[r2SCAN+rVV10] vanadium iron silicide V2Fe3Si in #194, (10-10)-oriented surface, 8.0 Å thick (remark: doubtful): electron work function = 4.60 eV